Simulation summary

Cs₂WI₆ (I4/mmm) by r²SCAN+rVV10 → computed minimum direct band gap 0.06 eV
Hf6Pt2O (I4/mmm) by DFT (r2SCAN) → bulk modulus B0 153 GPa
TiMnH₄ (P4/mmm) by DFT (PBEsol) → formation energy from the elements -0.32 eV per atom
LuScIrZn (P4/nmm) by DFT (r2SCAN) → formation energy from the elements -0.76 eV per atom
SrHgO₂ (R3̄m) by HSEsol → formation energy from the elements -1.76 eV per atom
CsCu₂VSe₄ (P2₁) by DFT (r2SCAN) → magnetic moment per atom 0.00 μB per atom
Cu2MgSiS4 (Pmn21) by DFT (PBE) → formation energy from the elements -0.72 eV per atom
titanium(III) oxychloride (Pmmn) by r²SCAN+rVV10 → largest local moment 0.64 μ_B, saturation magnetization 0.00 T, energy of the lowest non-ferromagnetic order relative to the ferromagnetic state -26 meV per magnetic atom